- TiRhCo₄ in F4̄3m, no. 216, neutral cobalt vacancy, 24-atom simulation cell, with respect to the elemental phases: MACE-MPA-0 (machine-learned potential) formation energy 1.20 eV
- AlN in R3m, neutral Al vacancy (site 1 of 5), 70-atom cell, N-rich: PET-OMat-S (machine-learned potential) formation energy 6.28 eV
- Hg₆Cd₂SeS₃Te₄ in Pm, no. 6: TM (remark: doubtful: it includes the strain energy of another functional's geometry) formation energy -0.16 eV per atom
- Co2NiAg in I4/mmm, (100) surface, 7.1 Å film: HSE06 hybrid DFT (remark: doubtful: it includes the strain energy of another functional's geometry) surface energy 1.18 J/m²
- Sn₂GeS₂Se₄ in C2/m, no. 12: RS-DDH calculated widest gap near the Fermi level 1.009 eV, calculated gap between filled and empty levels 1.009 eV
- SrIn2I4 in C2/m, Se substituting for I (3-fold site), 1 in 20: HSE06 hybrid DFT calculated widest gap near the Fermi level 1.843 eV, net spin moment of the cell 1 μB, largest spin moment on one atom 0.149 μB
- UNi₄Sn in F4̄3m, no. 216, neutral tin vacancy, cell size N_atoms = 24: DFT (PBEsol) density of states within about 0.4 eV of the Fermi level 1.643 states/eV per atom, spin polarisation near the Fermi level 9.16 %, largest spin moment on one atom 0.178 μB
- La₃Bi₂Te in P3̄m1, no. 164, neutral bismuth-on-tellurium antisite, 24-atom simulation cell, with respect to the elemental phases: PET-OMat-S (machine-learned potential) formation energy 1.16 eV
- Ca2AgZn3Sn4 in P-4m2, neutral Zn-on-Sn antisite (site 1 of 3), 30-atom cell: r2SCAN+rVV10 density of states within about 0.4 eV of the Fermi level 0.274 states/eV per atom
- Ni₂PtF₈ in C2/m, no. 12: r2SCAN meta-GGA (remark: not the ground state) volume 11.7 Å³ per atom
- W₂Mo₃S₉Se in Cm, no. 8: HSE06+D3(BJ) calculated band gap 1.46 eV
- Tl₂SeBr₆ in I4/m, no. 87, (101) surface, 5.9 Å slab: GAM electron affinity 4.46 eV
- Sn₄PtS₃Se₇ in Cm, no. 8: rev-vdW-DF2 (remark: doubtful: it includes the strain energy of another functional's geometry) formation energy -0.34 eV per atom
- La₂Ir₂RhHg in C2/m, no. 12: r2SCAN meta-GGA mean distance from Rh to its 12 nearest neighbours 3.016 Å, mean distance from Ir to its 12 nearest neighbours 3.015 Å
- Ba₄Sr₃Ca₂ in C2/m, no. 12, (110) surface, 12.5 Å slab: r2SCAN meta-GGA (remark: doubtful) density of states within about 0.2 eV of the Fermi level 1.360 states/eV per atom
- FeF₂ in C2/m, no. 12, (110) surface, 9.2 Å slab: r2SCAN meta-GGA (remark: not the ground state) ionization potential 4.24 eV
- Y₃Co₂Sn₃ in C2/m, no. 12: MACE-MPA-0 (machine-learned potential) lowest optical phonon at the zone centre (negative if imaginary) 57.29 cm⁻¹
- Ta2Nb2Se3S3 in Pm: BEEF-vdW volume 19.6 Å³ per atom
- Cd₂Si₂SbPAs₂ in C2, no. 5: DFT (PBEsol) longitudinal speed of sound in a polycrystal 4.648 km/s, transverse speed of sound in a polycrystal 2.502 km/s, elastic Debye temperature 286.8 K
- BaSrCa₂Zr₂Ti₂O₁₂ in R3m, no. 160: rigid-ion Morse (force field) (remark: doubtful: the cell and its end members may not have kept one structure) energy of mixing from BaSr3Zr2Ti2O12 and BaCa3Zr2Ti2O12 in the R3m structure 3.440 meV/atom
- ZrAu₂Ga, (110) thin film, approx. thickness 9 Å, Ag instead of the outermost Au: r2SCAN meta-GGA work function 4.37 eV
- LiMgCl₂Br in P2₁/m, no. 11, (010) surface, 9.4 Å slab: WC ionization potential 6.91 eV
- Sr2SO5 in C2: DSH calculated band gap 4.87 eV
- Ba3MgAg2 in P4/mmm, neutral Ag vacancy, 24-atom cell, from the pure elements: WC (remark: doubtful: it includes the strain energy of another functional's geometry) formation energy 1.00 eV
- Ba₂MgBiO₆ in Fm3̄m, no. 225: OFR2 density of states within about 0.4 eV of the Fermi level 0.735 states/eV per atom
- YZr₃ in P6₃/mmc, no. 194: mBEEF (remark: doubtful: it includes the strain energy of another functional's geometry) formation energy 0.06 eV per atom
- HfTi₄Mo₃Si₈ in Pmm2, no. 25, substitutional gallium on the silicon site (site 2 of 4), 1 out of 16: r2SCAN meta-GGA lattice constant a 3.181 Å, lattice constant b 7.952 Å, lattice constant c 9.533 Å, mean distance from the doped site to its 12 nearest neighbours 2.836 Å, change in volume per atom 0.375 %
- YbIn3 in Pm-3m, (111) surface, 13.2 Å film: HSE06 hybrid DFT calculated band gap 0.00 eV
- HgZn2O3 in Fdd2, In substituting for Zn (site 1 of 3), 1 in 8: DFT-LDA calculated gap between filled and empty levels 0.000 eV
- Y₂Pd₆B in P4/mmm, no. 123, neutral palladium vacancy (13-fold site), 36-atom simulation cell, with respect to the elemental phases: rMS-RPBEl (remark: doubtful: it includes the strain energy of another functional's geometry) formation energy 2.05 eV
- BaZnS₂O₈ in P3̄, no. 147, neutral oxygen vacancy (4-fold site), cell size N_atoms = 36: GW (G0W0@r2SCAN) calculated widest gap near the Fermi level 7.488 eV, calculated gap between filled and empty levels 7.488 eV
- stannite Cu2CdSiTe4 in I-42m, Bi substituting for Cd, 1 in 4: r2SCAN+rVV10 (remark: doubtful) net spin moment of the cell 0.290 μB, largest spin moment on one atom 0.085 μB